Computed values

PBEsol gives spinel Cr3O4 [Fd-3m, No. 227] (8 GPa) a lattice constant a of 8.200 Å, a density of 5.300 g/cm³ and a mean distance to the nearest neighbour of 1.945 Å.
PBE gives Fe1 La1 Mn1 [Imma, No. 74] a volume of 18 Å³/atom.